Calculated properties

Compound; Symmetry; Theory; Remark; Formation energy [eV/atom]
ScIn₃O₆; #148; DFT (PBEsol); -; -2.13
TiMo₂Se₆; #162; SCAN+rVV10; -; -0.69
Bi₂Sn₂InTl; #8; HSE06 hybrid DFT; doubtful: it includes the strain energy of another functional's geometry; 0.11
CoScBC; #25; DFT (PBEsol); -; -0.35
PbSrCu₂Lu₂S₆; #38; MS-PBEl; doubtful: it includes the strain energy of another functional's geometry; -1.35
MgSr₄O₅; #139; HSE06 hybrid DFT; -; -2.66
AuPtRh₂Mg₄; #166; DFT-LDA; doubtful: it includes the strain energy of another functional's geometry; -0.64
ordered Mg₀.₅Hg₀.₅S₀.₂₅Se₀.₇₅; #160; DFT (PBEsol); -; -0.71